DFT results

PBEsol run on MgAl2Se4 (I-4), neutral aluminum self-interstitial (Al_i), 35-atom cell, from the pure elements finished: formation energy = 2.89 eV
PBEsol run on PbMgAsO4Cl (C2/c) finished: electron effective mass = 1.54 m_e
r2SCAN run on Mg4Au5Al (P4/mmm), neutral aluminum-site vacancy (V_Al), 40-atom cell, from the pure elements (remark: doubtful) finished: formation energy = 0.50 eV
PBEsol run on MgTaPt2, (110)-oriented film, about 12 Å thick, with Cd for the outermost Mg finished: density of states within about 0.2 eV of the Fermi level = 0.598 states/eV per atom
DD-RSH-CAM run on AcScTeO6 (P312), neutral scandium self-interstitial (Sc_i), 27-atom cell (remark: doubtful) finished: computed widest gap near the Fermi level = 2.690 eV
PBEsol run on LaPd6Bi (P4/mmm), Sn substituting for Bi, 1 in 4 finished: density of states within about 0.4 eV of the Fermi level = 0.347 states/eV per atom
LAK run on InAl2P2Sb (100) (I-4m2), 6.2 Å film (remark: doubtful: it includes the strain energy of another functional's geometry) finished: surface energy = 0.81 J/m2
HSE06 run on HgZn3STe3 (Amm2), (010) surface, 17.0 Å film finished: surface energy = 0.30 J/m2
HSE06 run on GaSeS (P1), neutral S vacancy (3-fold site), 36-atom cell, from the pure elements (remark: doubtful: it includes the strain energy of another functional's geometry) finished: formation energy = 2.37 eV
r2SCAN run on MgFeCo3O8 (R-3m) finished: density of states within about 0.4 eV of the Fermi level = 0.429 states/eV per atom, spin polarisation near the Fermi level = -23.14 %, largest spin moment on one atom = 3.845 μB
GFN1-xTB (tight binding) run on CSi7 (P-4m2), neutral C vacancy, 32-atom cell finished: density of states within about 0.4 eV of the Fermi level = 0.160 states/eV per atom
HSE06 run on Nb6WIr (Amm2), neutral niobium-site vacancy (V_Nb) (site 2 of 4), 32-atom cell, from the pure elements (remark: doubtful: it includes the strain energy of another functional's geometry) finished: formation energy = 2.68 eV
optB88-vdW run on TiRuGe (Pnma), substitutional silicon impurity at the germanium site (Si_Ge), 1 in 8 finished: density of states within about 0.4 eV of the Fermi level = 0.591 states/eV per atom
TASK run on Hg3STe2 (010) (Cmc2_1), 3.8 Å film finished: electron affinity = 3.77 eV
r2SCAN run on V2CGe (11-20) (P6_3/mmc), 5.9 Å film finished: density of states within about 0.2 eV of the Fermi level = 0.718 states/eV per atom
ωB97X run on LaAgSe2O8 (P-3m1) finished: median energy of the optical transitions = 16.61 eV